{"formula": "amorphous InGaZnO4", "case": "O atom (bonded to 2 In and 1 Zn; 3.21 Å from the defect) at an O vacancy (charge 0; the missing O was bonded to 1 In, 1 Ga and 1 Zn; nearest metals In at 1.8 Å, Zn at 1.9 Å, Ga at 2.3 Å, In at 2.9 Å and In at 3.5 Å)", "xc": "HSE06 on r2SCAN geometries", "remark": "such values missed their lab check; a learned potential made the glass", "quadrupole coupling C_Q of ¹⁷O [MHz]": 5.04}